First-principles data

Within LDA, tetragonal (P42/nmc) HfO2 with Sc on 6.25% of the cation sites and compensating vacancies on 1.56% of the O sites (clamped to the polar phase's (111) plane at -1% biaxial strain, in its own lowest orientation, one quasi-random Hf30Sc2O63 cell) (remark: not checked against measurements; the tetragonal cell is distorted, and is tetragonal only on average) is found to have a one third of the trace of the optical dielectric tensor of 5.15.
Within r2SCAN-D4//ωB97X-D3(BJ), gaseous CHFI2 (name: fluorodiiodomethane) (remark: this method's mean absolute error is over its lab check's limit) is found to have a vertical ionization energy of 9.15 eV.
a polar o-phase (Pca21) HfO2 (100) film with 6 layers of metal ions and vacuum on both sides (polar axis [001], HF-covered surfaces (1 HF/25 Å² each)) was studied in HSE06 on r2SCAN+rVV10 geometries (remark: not checked against measurements; sensitive to the arrangement of H; the k-mesh can miss a band edge), where its mean IE of the two faces equals 8.79 eV, its E_vac − E_CBM averaged over both faces equals 2.67 eV and its calculated E_g (counting any surface states) equals 6.12 eV.
Within LAK ΔSCF on r2SCAN geometries, an In atom (with a share of the trapped electrons; neighbours O at 2.12, 2.14, 2.25 and 2.32 Å; nearest metal Zn at 2.62 Å; 3.66 Å from the defect) at interstitial H (charge -1; as a hydroxyl; nearest metals Zn at 2.4 Å, In at 2.6 Å, Zn at 2.6 Å, In at 2.7 Å and Zn at 2.9 Å) in amorphous mixed oxide of indium, gallium and zinc in the atomic proportions 5:1:3 (remark: not checked against measurements; a learned potential made the glass; it may ionize in a larger cell; metals trap two of the electrons, and in HSE06 such forms are almost never as stable as charge +1; includes a lasting rearrangement of the glass; without the cell's charged background, about 0.2 eV higher per unit of positive charge) is found to have a XPS chemical shift ΔE_b of the In 3d level relative to its mean in the defect-free film of -0.90 eV.
tetragonal P42/nmc HfO2 with Mg substituting 3.12% of the cation sites and charge-compensating vacancies on 1.56% of the O sites (epitaxially strained to the (111) plane of the polar phase at +3% biaxial strain, in its own lowest-energy orientation, single Hf31MgO63 SQS) was studied in LDA (remark: not checked against measurements; the tetragonal cell is distorted, and is tetragonal only on average), where its shortest lattice parameter of the pseudocubic cell equals 5.046 angstrom, its intermediate axis length of the pseudocubic unit cell equals 5.055 angstrom and its max(a_pc, b_pc, c_pc) equals 5.174 angstrom.
CaZn5 (P6/mmm) was studied in HSE06 (remark: not checked against measurements), where its ρλ along the a axis at constant λ equals 12.4 ×10⁻¹⁶ Ω m², its c-axis ρ₀λ figure of merit in the constant-mean-free-path approximation equals 11.2 ×10⁻¹⁶ Ω m² and its product of bulk resistivity and electron mean free path, averaged over current directions, with constant mean free path equals 12.0 ×10⁻¹⁶ Ω m².
PCl3 adsorbed on bare W(110) (coverage 0.88 per nm², intact) was studied in r2SCAN+rVV10 (remark: this method missed its lab check; at best metastable, as a reacted form is lower in r2SCAN+rVV10), where its adsorption energy (negative if bound) equals -2.60 eV.
Within rev-vdW-DF2, SiBr2Cl2 adsorbed on Si-terminated TiSi(210) (axes b < c < a) (remark: this method missed its lab check on binding energies) is found to have a harmonic Gibbs free energy of adsorption at 10 Pa and 200 °C of 0.58 eV, a harmonic Gibbs free energy of adsorption at 10 Pa and 300 °C of 0.83 eV and a harmonic Gibbs free energy of adsorption at 10 Pa and 400 °C of 1.09 eV.
Within GGA-PBEsol, Ag on Ta's site in Ta (Im-3m) (remark: this method missed its lab check) is found to have an elastic dipole P, with P_ij = P δ_ij (positive for expansion of the host) of -1.4 eV.
Within r2SCAN-D4//ωB97X-D3(BJ) (ωB97X-V for some structures), the gas-phase reaction WCl5 + Si(NH2)4 → W(NHSi(NH2)3)Cl4 + HCl (second reactant: a molecular model of an amino group; surface modeled: silicon nitride) (remark: not checked against measurements; another of the model's groups binds in the highest saddle, which may lie too low; a far lower saddle may exist; strong spin-orbit coupling is left out) is found to have a transition-state enthalpy at 298 K (relative to the separated reactants, doublet path, step 2 of 2) of -49.0 kJ/mol.
An N atom (in C6H18HfN3; bonded to 2 C and Hf, and to Al of the surface) of the adsorbed product of the step Hf(NMe2)4 → Hf(NMe2)3* + NMe2* on pristine aluminum (111) substrate (coverage = 0.91/nm2) was studied in r2SCAN ΔSCF on r2SCAN+rVV10 geometries (remark: not checked against measurements; the product may have lower forms), where its chemical shift of the nitrogen 1s binding energy relative to N with 2 C and one Hf as neighbours in TDMAH vapour, with the surface's pre-adsorption work function added equals 0.15 eV, its initial-state shift ΔE_init(N 1s) relative to N bonded to 2 C and Hf in a free Hf(NMe2)4 molecule, corrected by adding the work function of the slab without adsorbate equals 2.12 eV and its final-state (screening) part of the N 1s shift (relative to N bonded to 2 C and Hf in gaseous Hf(NMe2)4, after adding the adsorbate-free surface's work function) equals -1.97 eV.
Within ωB97M-V/SMD//B3LYP-D4, the first intermediate in the aqueous cleavage of the Si-Si bond of SiF2-Si on an edge of a ten-atom cage cut from silicon and capped with H, as on a (100) face (a cluster model of silicon) by OH⁻ (3 further explicit waters, etchant at 1 mol/L, associative path; at this point: adduct) is found to have a WBI(Si–Si_leaving) of 0.88, a central Si atomic charge (IAO) of 1.23 e, a q_IAO(leaving Si) of -0.04 e and a Si–O Wiberg index for the newly created bond of 0.70.
the ligand-exchange equilibrium [SbF2(OH)(H2O)2] + HF ⇌ [SbF3(H2O)2] + H2O in water was studied in LC-ωPBE-D3(BJ)/SMD//B3LYP-D4 with no outer waters (remark: not checked against measurements, and ωB97M-V/SMD's mean absolute error on binding constants is 8.1 log units), where its logarithm of the equilibrium constant (log_10 K) at 25 °C equals 6.2.
Within HSE06, a carbon dangling bond (three silicon neighbors) with added hydrogen near the interface between SiO2 and the polar faces of 4H-SiC (1.0 Å from the SiO2/4H-SiC(000-1) C-face interface (interface 2), on the 4H-SiC side) (remark: one site in one model; a lower structure may be missing; this method missed its lab check) is found to have a binding energy (positive if bound) relative to interstitial H 7.0 Å into the 4H-SiC (Fermi level at the VBM of 4H-SiC) of 2.78 eV, a binding energy (positive if bound) relative to interstitial H 7.0 Å into the 4H-SiC (Fermi level at mid-gap of 4H-SiC) of 4.34 eV and a binding energy (positive if bound) relative to interstitial H 7.0 Å into the 4H-SiC (Fermi level at the CBM of 4H-SiC) of 1.86 eV.
Within r²SCAN, an In atom (bonded to 5 O at 2.08 to 2.26 Å) in amorphous InGaO_x (In/Ga = 1/1) (pristine structure from quench run 2) (remark: such values missed their lab check, which had only other elements; a learned potential made the glass) is found to have a ¹¹⁵In C_Q of 185 MHz and an EFG asymmetry parameter η of 0.56.
The reaction [C4H10O3P]H* + Ru(EtCp)(dmpd) → [C4H10O3P]Ru(EtCp)* + Hdmpd (Ru(EtCp)(dmpd) = (2,4-dimethylpentadienyl)(ethylcyclopentadienyl)ruthenium) at a full inhibitor layer of butylphosphonic acid (bound by BuPO3H2 → PC4H10O3* + ½ H2; 5.7 per nm²), less one molecule per cell, on bare Ru(0001) (1.57 nm² cell, gas at 10 Pa) was studied in transition-state theory on r2SCAN+rVV10 (remark: not checked against measurements; from a constrained structure, not a true saddle; the reference layer relaxed to a lower form; with estimated vibrations), where its log10 of the forward prefactor in s⁻¹ at 250 °C, with the adsorbed state as the initial state equals 14.0 and its log k (base 10, k in s⁻¹) for the surface reaction from the adsorbed state at 250 °C equals -26.8.
the Σ3 (11-1)/(-1-15)[1-10] asymmetric tilt grain boundary in fluorite NiSi2 was studied in GGA-PBEsol (remark: not checked against measurements; the cut leaves faces that lie above the crystal's plain ones), where its interfacial work of separation equals 2.61 J m-2.
Within PBE0-D3(BJ)/SMD//B3LYP-D4, Ti–N bond cleavage in Ti(OH)3-NHTi(OH)3 (a cluster model of the oxidized titanium nitride surface) by F⁻ in aqueous solution (3 extra explicit H2O, [etchant] = 1 M, incoming ligand coordinates to the metal first) (remark: this method missed its lab check; includes the metal's uptake of water; the metal may hold too few waters; forms with a further bridge, which can be much lower, were left out) is found to have a G_rel of the reactant complex (RC) at 25 °C, with the infinitely separated reactants set to zero of -10.9 kJ mol⁻¹, a first transition-state free energy referenced to the reactants at infinite separation (titanium–fluorine bond formation, 25 °C) of 1.9 kJ mol⁻¹, an intermediate free energy referenced to the free reactants (bond not yet broken, entering group other than water bonded to the metal, 25 °C) of -37.6 kJ mol⁻¹, a G_rel(TS2) at 25 °C (Ti–N bond rupture, isolated reactants = 0) of -16.1 kJ mol⁻¹ and a G_rel of the product complex (25 °C, reference: infinitely separated reactants) of -77.7 kJ mol⁻¹.
Within r2SCAN+rVV10, the band of the umbrella of CH3 bonded to O (mixed with the antisymmetric deformation of CH3 bonded to O; 3 modes per cell) at the reacting site after the step Si-H* + Si(nPr)(OMe)3 → Si-Si(nPr)(OMe)2* + MeOH on Si(100)-(2×1)-H phase with all dimers doubly occupied as H–Si–Si–H (1.2 nm² per periodic cell) (remark: the product may have lower forms) is found to have a contrib. of named motion to band of 62 %.
Within DD-RSH-CAM, a Co atom occupying a Zr lattice site (Co_Zr) in monoclinic zirconium oxide (P2_1/c) (remark: less sure for a partly filled d or f shell; the carriers may be the host's own; a charge may not be stable; this method missed its lab check) is found to have a trap level E_t − E_v (3+/2+) of 0.78 eV and a trap depth E_c − E_t (3+/2+) of 5.50 eV.
a two-atom system of uncharged Ne and P in free space (energies in the center-of-mass system, classical scattering by the repulsive branch of the lowest state identified) was studied in scalar-relativistic PBE0 (remark: not checked against measurements), where its cross section for momentum transfer at an energy of 100 eV equals 2.21 Å², its cross section for momentum transfer at an energy of 300 eV equals 1.29 Å², its cross section for momentum transfer at an energy of 1000 eV equals 0.546 Å² and its cross section for momentum transfer at an energy of 3000 eV equals 0.217 Å².
An O atom (neighbours Ga at 1.86 Å (which has 3 O), Zn at 1.92 Å (4 O), Zn at 2.01 Å (5 O), Zn at 2.07 Å (4 O); 2.94 Å from the defect) at an O vacancy (charge +1; the missing O was bonded to 1 Ga and 2 Zn; nearest metals Ga at 1.9 Å, Zn at 2.2 Å, Zn at 2.3 Å, Zn at 3.3 Å and Zn at 3.4 Å) in amorphous GaZnO_x (Ga/Zn = 1/2) was studied in r²SCAN (remark: a learned potential made the glass; this form is never the stable one in HSE06), where its spin-up minus spin-down s-electron count in the atomic PAW sphere equals 0.006 electrons and its on-site p spin magnetisation within the PAW radius equals 0.043 electrons.
Within CCSD(T)//ωB97X-D3(BJ), the gas-phase dissociative electron attachment e⁻ + NsBu2 → CH3CH2CH(CH3)NC(CH3)CH2CH3 + H⁻ (parent molecule: di-sec-butylaminyl radical) (remark: not checked against measurements) is found to have a thermochemical threshold at 0 K of 0.47 eV.
Within scalar-relativistic PBE0, an isolated pair of neutral He and Pb atoms (lowest electronic state found, relative to the separate atoms) (remark: not checked against measurements; lacks spin-orbit coupling, which matters here) is found to have an interaction potential at an internuclear distance of 1.2 Å of 12.10 eV, an interaction potential at an internuclear distance of 1.3 Å of 8.047 eV, an interaction potential at an internuclear distance of 1.4 Å of 5.381 eV, an interaction potential at an internuclear distance of 1.5 Å of 3.611 eV, an interaction potential at an internuclear distance of 1.6 Å of 2.426 eV and an interaction potential at an internuclear distance of 1.8 Å of 1.087 eV.